- In–P bond cleavage in In(OH)$_{2}$(H$_{2}$O)-PH$_{2}$ (a cluster model of InP) by HBr in aqueous solution, 3 additional explicit water molecules, 1 M preassociated etchant, incoming ligand binds to the metal first: ωB97M-V/SMD//B3LYP-D4 (remark: this method missed its lab check; a lower path may exist; the metal has fewer neighbors than in many solids, so may react far more easily than its film; the metal may hold too few waters; ωB97M-V's barriers on metals are below measured ones) maximum Gibbs energy rise from the reactants or any minimum to a later transition state at 25 °C 120.6 kJ/mol, log10 k (Eyring, per bond, k in s⁻¹, 25 °C, 1 M preassociated etchant) -8.3
- free-standing (011) slab of monoclinic (P21/c) HfO$_{2}$ with 7 cation layers, no adsorbates: LDA on r2SCAN+rVV10 geometries (remark: not checked against measurements) surface formation energy (mean of both faces) 2.03 J/m2, energy with respect to the bulk monoclinic (P21/c) phase 674.2 meV per cation, absolute vacuum-level difference between the two surfaces 0.46 eV
- adsorbed H$_{2}$O + adsorbed Br → adsorbed HBr + adsorbed OH on Si-terminated tetragonal MoSi$_{2}$(112): harmonic transition-state theory on rev-vdW-DF2 (remark: this method missed its lab check on barriers) 300 °C reverse rate constant per site at unit coverages, log10(k/s⁻¹) 12.4
- OH on clean RuAl(110), molecularly adsorbed at 1.00 per nm²: r2SCAN+rVV10 adsorbate charge state from Bader charge analysis (net charge, electron gain negative) -0.75 e, adsorption-induced work function change -0.39 eV, size of the Hirshfeld-partitioned spin moment on the adsorbed species 0.00 μB
- bare W(110) surface relative to amorphous SiO$_{2}$ with 4.1 OH nm⁻², initial uptake of Hf(NO3)4 after the inhibitor bis(dimethylamino)dimethylsilane (100 Pa; a layer with a one-molecule gap in each cell wherever it stays), under 10 Pa of precursor: transition-state theory on rev-vdW-DF2//r2SCAN+rVV10 (no better than guessing on published processes) (remark: this method missed its lab check on sticking probabilities; first steps on ideal surfaces, not a film's selectivity; one patch of a glass that a learned potential made; the slab has a lower form; this approach missed its lab check on selectivity; uptake on SiO2 may be too high; uptake on W(110) may be too high) log10(R_W(110)/R_SiO$_{2}$) for uptake at 150 °C 3.5, log10(R_W(110)/R_SiO$_{2}$) for uptake at 250 °C 3.9
- amorphous Si$_{3}$N$_{4}$ with 4.3 NH$_{2}$ and 4.3 NH per 100 Å² of surface, reaction N-H* + Ru(EtCp)(dmpd) → N-Ru(EtCp)* + Hdmpd (Ru(EtCp)(dmpd) = (2,4-dimethylpentadienyl)(ethylcyclopentadienyl)ruthenium) at a full inhibitor layer of acetic acid (bound by AcOH + NH2* → C2H3O2* + NH3; 4.3 per nm²), 1.16 nm² supercell: optB88-vdW//r2SCAN+rVV10 (remark: not checked against measurements; from a constrained structure, not a true saddle; its edge-sharing tetrahedra may be unusually reactive; one patch of a glass that a learned potential made; the slab has a lower form) ΔE$_{TS}$ (vs. separated reactants) 1.74 eV, E$_{a}$ from the adsorbed state 2.94 eV, TS energy on the inhibited surface relative to that on the uninhibited surface, each at its best site 1.68 eV
- otherwise H-covered Si(001)-2×1, band of the symmetric Ge-H stretch of GeH3 bonded to Ge (one mode per cell) at the reacting site after the step Ge2H6(g) → GeH3* + GeH3* (at neighbouring atoms of two dimers in one row (bare Si and bare Ge)), 2.4 nm² cell: rev-vdW-DF2 (remark: not checked against measurements; the product may have lower forms) IR intensity per cell with the field normal to the surface 25 km/mol
- clean Ru(0001) surface, inhibitor layer of butylsilane (bound by SiH3(nBu) → SiC4H10* + H2), 1.57 nm² supercell: optB88-vdW//r2SCAN+rVV10 (remark: r2SCAN+rVV10 missed its lab check on layers' densities and losses; some protons have moved) ΔE per molecule added, θ = 0 → 0.6 nm⁻² -2.39 eV, ΔE per molecule added, θ = 0.6 → 1.3 nm⁻² -2.43 eV, ΔE per molecule added, θ = 1.3 → 1.9 nm⁻² -2.49 eV, ΔE per molecule added, θ = 1.9 → 2.5 nm⁻² -2.48 eV, ΔE per molecule added, θ = 2.5 → 4.4 nm⁻² -2.08 eV, ΔE per molecule added, θ = 4.4 → 5.1 nm⁻² -2.12 eV
- cleavage of the Si–F bond by water, assisted by HF, in the SiH$_{2}$(SiH$_{3}$)–F cluster model of halogen-etched silicon in aqueous solution, associative attack at 1 molar etchant, with 3 more water molecules included explicitly: ωB97M-V/SMD//B3LYP-D4 (remark: this method missed its lab check) reactant complex (RC) electronic energy relative to infinitely separated reactants -28.4 kJ/mol, electronic energy of the adduct intermediate relative to the separated reactants -27.9 kJ/mol, ΔE‡_elec (separated reactants → TS2, Si–F bond rupture, 2 × H transfer) 6.6 kJ/mol, ΔE$_{elec}$ of the product complex vs. separated reactants -5.9 kJ/mol
- rutile TiO$_{2}$ with 2 Ti replaced by La and 1 oxygen vacancy in a supercell of 8 formula units, lowest-energy configuration found, (101) film coherently strained to SnO$_{2}$, space group P1, ideal rutile axes: r2SCAN+rVV10 (remark: not checked against measurements; the rutile cell is probably only metastable; the rutile cell is partly reconstructed; for one orientation of the dopants) unit cell parameter a 5.006 Å, cell length b 4.761 Å, c-axis length 3.192 Å, volume per formula unit 37.00 Å^3, max. cell-angle deviation from 90° 11.1 deg
- isolated Au adatom on single-layer WSe$_{2}$: transition-state theory on HSE06//r2SCAN+rVV10 (remark: the same calculation in r2SCAN+rVV10 missed its lab check on barriers; the prefactor is assumed, and may be tenfold off; only a scale, as the barrier is under 3 kT) k$_{hop}$ per path along the easiest direction (T = 25 °C) 4.7e+12 s⁻¹, k$_{hop}$ per path along the easiest direction (T = 100 °C) 6.3e+12 s⁻¹, k$_{hop}$ per path along the easiest direction (T = 250 °C) 9.3e+12 s⁻¹, k$_{hop}$ per path along the easiest direction (T = 400 °C) 1.2e+13 s⁻¹
- S substituting for Mo at the coincidence interface of tetragonal MoSi2(110) with Ti(0001), most stable site, one solute atom per 0.71 nm², matched at 4:9 surface cells, rotated by 0.1°, Ti strained by 2.8% and 2.5%: r²SCAN (remark: an idealized interface, with no sites tried inside the Ti) smallest S-Si spacing around the S solute 2.27 Å, smallest S-Ti spacing around the S solute 2.55 Å, smallest S-Mo spacing around the S solute 2.76 Å, Voronoi volume of the S solute 15.8 Å^3
- the gas-phase reaction ZnH(tBu) → ZnH2 + Me2C=CH2: transition-state theory on PBE0-D3(BJ) (remark: not checked against measurements) log10 of the high-pressure-limit unimolecular rate constant k∞ in s⁻¹ at 200 °C -6.6, log10 of the high-pressure-limit unimolecular rate constant k∞ in s⁻¹ at 300 °C -3.1, log10 of the high-pressure-limit unimolecular rate constant k∞ in s⁻¹ at 400 °C -0.6
- single Mo adatom on W(110) covered by one pseudomorphic Pd layer: RPBE (remark: not checked against measurements; functionals disagree on its spin; the added element's arrangement is assumed) E$_{d}$ (hopping, easiest direction) 0.247 eV
- dissociation of adsorbed Al(C$_{2}$H$_{5}$)$_{2}$F into adsorbed Al(C$_{2}$H$_{5}$)$_{2}$ and an adsorbed F atom on Al-terminated γ-TiAl(110): rev-vdW-DF2 (remark: a reactant or product has no intact minimum) breaking Al-F bond distance at the TS 3.66 Å, TS imaginary mode frequency with a frozen slab (absolute value) 42 cm-1, net atomic Bader charges summed over the adsorbate in the transition state -1.42 e, ZPE correction to the forward barrier -0.02 eV
- the gas-phase dissociation TaCl4(OH)⁺ → TaCl3(OH) + Cl⁺: ωB97M-V//ωB97X-D3(BJ) (remark: not checked against measurements) 0 K dissociation energy 6.70 eV